Simulation summary

At the r2SCAN meta-GGA level, chalcopyrite CuAlSe2 (I-42d, no. 122) shows a polaron mass for holes of 0.91 m_e.
At the HSE06 hybrid DFT level, interstitial hydrogen (H_i) in BaAg2SnSeS3 (P1, no. 1) shows a (+1/−1) charge transition level above the VBM of 0.44 eV and a (+1/−1) charge transition level below the CBM of 0.77 eV.
At the r2SCAN+rVV10 level, the 193Ir Mössbauer spectrum of PtIrTe3 (R-3m, no. 166) shows an electric quadrupole splitting at the iridium nucleus of 1.11 mm/s, an iridium electric field gradient (V_zz) of 7.22 ×10²¹ V/m² and an electric field gradient asymmetry η at the iridium nucleus of 0.00.
At the r2SCAN+U level, RbNa2CrF8 (P-1, no. 2) shows a site-resolved magnetic moment (Cr) of 1.62 μ_B.
According to r2SCAN + SOC, FeCu3 (P4/mmm, no. 123) has an orbital magnetic moment of iron with spins along c of 0.058 μ_B and an orbital moment μ_L of Fe for spins parallel to the a axis of 0.047 μ_B.
At the r2SCAN meta-GGA level, the 193Ir Mössbauer spectrum of La2Ir2Ga3 (C2/m, no. 12) shows an electric quadrupole splitting at the iridium nucleus of 3.54 mm/s, an iridium electric field gradient (V_zz) of 22.6 ×10²¹ V/m² and an electric field gradient asymmetry η at the iridium nucleus of 0.30.
At the r2SCAN+rVV10 level, the 197Au Mössbauer spectrum of Cs2AuVS4 (Fddd) shows an electric quadrupole splitting at the gold nucleus of -1.46 mm/s, a gold electric field gradient (V_zz) of -13.8 ×10²¹ V/m² and an electric field gradient asymmetry η at the gold nucleus of 0.08.
At the r2SCAN meta-GGA level, Ti2IrN (R-3m, no. 166) shows an iridium electric field gradient (V_zz) of -16.8 ×10²¹ V/m² and an electric field gradient asymmetry η at the iridium nucleus of 0.00.